DFT results

DFT (r2SCAN) run on In3Pt4Mg [I4/mmm] finished: reflectance (450 nm) = 47 %, reflectance (550 nm) = 60 %, reflectance (633 nm) = 63 %, reflectance (650 nm) = 64 %
DFT (r2SCAN) run on In6Mg5Y [Immm] finished: shear modulus = 22.2 GPa, Young's modulus = 58.0 GPa, Poisson ratio = 0.31, density = 5.35 g/cm³, hydrostatic bulk modulus = 50.3 GPa, universal anisotropy index = 0.27
DFT (r2SCAN) run on SrCrPu2N4 [Cmcm] finished: site moments (Sr) = 0.05 μB, site moments (Cr) = 1.96 μB, site moments (Pu) = 4.08 μB
r2SCAN+U run on TiSc2CoO6 [R3] finished: magnetic moment = 0.00 μB per atom
r2SCAN+rVV10 run on K6NbTlAs4 [Pnma] finished: electron effective mass = 1.50 electron masses
DFT (r2SCAN) run on GaFe4Y [F-43m] finished: unscreened plasma energy of free electrons = 2.74 eV, lowest plasmon = 10.07 eV, sunlight absorbed by an opaque piece = 40 %, daylight through a 10 nm film = 22 %, mean interband ε2 from 800 to 2500 nm = 54
DFT (r2SCAN) run on PtPbSr2O6 [P21/c] finished: nearest neighbours (Pt–O) = 2.03 Å, nearest neighbours (Pb–O) = 2.18 Å, nearest neighbours (Sr–O) = 2.47 Å
DFT (r2SCAN) run on AlZn2Pd [P4/mmm] finished: plasma frequency = 8.06 eV, rms Fermi velocity = 12.8 ×10⁵ m/s, resistivity times mean free path = 9.84 ×10⁻¹⁶ Ω m², lowest plasma frequency = 7.82 eV, highest plasma frequency = 8.18 eV, resistivity times mean free path along best axis = 9.69 ×10⁻¹⁶ Ω m²
DFT (r2SCAN) run on Mg4Pt15Sn [P4/mmm] finished: width of hyperbolic range = 0.00 eV, mean interband ε2 from 800 to 2500 nm = 41
DFT (r2SCAN) run on LaLiOTe [P4/nmm] finished: mean Bader charge (Li) = 0.87 e, mean Bader charge (La) = 2.04 e, mean Bader charge (O) = -1.36 e, mean Bader charge (Te) = -1.55 e
hybrid DFT (HSE06) run on RuCs5O4F2 [Amm2] finished: calculated least direct gap = 1.79 eV
hybrid DFT (HSE06) run on Zn5Rb2Sb4 [Cmcm] finished: calculated band gap = 0.19 eV
DFT (r2SCAN) run on BaPd3Si2 [C2/m] finished: electrons per atom (filled shells, Ba 5p) = 6.0, band centre from the Fermi level (filled shells, Ba 5p) = -13.62 eV, electrons per atom (filled shells, Pd 4d) = 9.3, band centre from the Fermi level (filled shells, Pd 4d) = -3.57 eV, electrons per atom (filled shells, Si 3p) = 3.0, band centre from the Fermi level (filled shells, Si 3p) = -3.40 eV
DFT (r2SCAN) run on TaKTeO6 [P-31c] finished: quadrupole coupling size (O) = 5.76 MHz, highest NQR line (O) = 1.72 MHz
DFT (r2SCAN) run on rock-salt TmP finished: colour CIELAB (L*) = 66, colour CIELAB (a*) = 1, colour CIELAB (b*) = 2, colour CIELAB (C*) = 3
DFT (r2SCAN) run on SnWTi2 [P4/mmm] finished: electrons per atom (filled shells, Ti 3d) = 2.9, band centre from the Fermi level (filled shells, Ti 3d) = -1.90 eV, electrons per atom (filled shells, W 5d) = 5.2, band centre from the Fermi level (filled shells, W 5d) = -2.06 eV, electrons per atom (filled shells, Sn 5s) = 1.3, band centre from the Fermi level (filled shells, Sn 5s) = -8.51 eV